Computed values

SrMgTiPt2 (No. 119)
functional: GGA-PBEsol
bulk resistivity at room temperature: 54.7 μΩ-cm

Ru2Al3 (No. 164)
functional: HSE06 hybrid DFT
formation energy per atom: -0.56 eV per atom

Pd4Al7In (P-43m)
functional: PET-OMAD-S (machine-learned potential)
V/N: 17.5 Å3/atom

chalcopyrite ZnGeP2 (No. 122), ε_biax = +1% in the (110) plane
functional: r2SCAN meta-GGA
energy difference ΔE with respect to the unstrained lattice: 2.310 meV per atom
mean in-plane stress (negative in compression): 1.835 GPa

Ga3AlBP5 (No. 160), -1.5% [11-20] uniaxial strain
functional: HSE06 hybrid DFT
unit-cell parameter a: 3.738 angstrom
cell parameter along the c axis: 46.36 angstrom
density: 3.603 g/cm3
mean nearest-neighbour distance: 2.235 angstrom
minimum first-shell distance around Ga: 2.311 angstrom
largest Ga–ligand distance in the first coordination shell: 2.359 angstrom

ScWN3 (Pm)
functional: LAK
remark: doubtful: it includes the strain energy of another functional's geometry
formation energy per atom: -1.15 eV per atom

Ag2HgGeS4 (No. 121), ε_biax = -2% in the (001) plane
functional: mBEEF
energy difference ΔE with respect to the unstrained lattice: 3.984 meV per atom
mean in-plane stress (negative in compression): -1.320 GPa

Ru3AuAl4 (No. 47)
functional: HSE06 hybrid DFT
computed band gap: 0.00 eV

ordered Ba2Sn0.5Si0.5O4 (No. 6)
functional: HSE06 hybrid DFT
V/N: 18.8 Å3/atom

Ta4FeCo (No. 97), applied [110]–[001] shear of +3%
functional: EAM (force field)
lowest zone-centre optic mode frequency (negative when imaginary): 71.33 cm^-1

Rb2InScS4 (No. 10)
functional: DD-RSH-CAM+SOC
computed minimum direct energy gap: 3.293 eV

InAl6P4Sb3 (No. 8)
functional: DD-r2SCANH
computed band gap: 1.07 eV